Simulation summary

vdW-DF2 predicts that a two-dimensional (2D) nanosheet of beta-gallium(II) sulfide (space group P63/mmc, hexagonal) (1 ML) has an electron affinity of 4.77 eV.
MACE-MPA-0+D3(BJ) (machine-learned potential) gives BiGaO3 (space group R32, rhombohedral) a bulk modulus of 148 GPa.
DFT (PBEsol) predicts that a N atom occupying an O lattice site (N_O) (site 2 of 2) in magnesium orthosilicate (Mg2SiO4) (space group P-3m1, trigonal) (site fraction 1/24) has a net spin moment of the cell of 1 μB and a largest spin moment on one atom of 0.490 μB.
DFT (PBE) gives ordered Hf0.5Zr0.5Se2 (100) (space group I-4m2, tetragonal) (5.3 Å slab) an electron affinity of 4.96 eV.